- F6 Nb1 Zn1 in P-1: r2SCAN+U crystallographic density D_x 4.27 g/cm³
- Ca3RhBi3 in Immm: r2SCAN+rVV10 crystallographic density D_x 7.06 g/cm³, ΔE vs. competing phases 32 meV/atom, cohesive energy per atom 3.68 eV/atom, electronic DOS g(E_F) 0.14 per eV per atom
- Nb1 Se4 Sn1 in P3m1: r2SCAN+rVV10 crystallographic density D_x 5.96 g/cm³, ΔE vs. competing phases 60 meV/atom, cohesive energy per atom 4.17 eV/atom, electronic DOS g(E_F) 0.23 per eV per atom
- ZnAl2SnO6 in P-1: r2SCAN+rVV10 crystallographic density D_x 5.09 g/cm³, ΔE vs. competing phases 108 meV/atom, cohesive energy per atom 5.51 eV/atom